mercury silver antimonide (Hg₂AgSb) (space group Amm2) by PET-MAD-S 1.6 (machine-learned potential) (remark: doubtful) -> formation energy 0.12 eV/atom
In₅GaP₅As (space group P3m1) by PET-OMAD-S (machine-learned potential) -> Voigt–Reuss–Hill shear modulus 30.17 GPa, Young's modulus E in the Hill approximation 78.16 GPa, elastic stiffness constant C11 109.1 GPa, elastic stiffness constant C12 42.86 GPa, elastic stiffness constant C13 36.93 GPa, elastic stiffness constant C33 121.6 GPa
TiMnFe2Ir2Al2 (space group P-4m2) by GGA-PBEsol -> formation energy -0.56 eV/atom
ordered Ge₀.₅Sn₀.₅O₂ (space group C2), under 2.5 GPa pressure by r2SCAN meta-GGA -> average volume per atom 14.5 Å³ per atom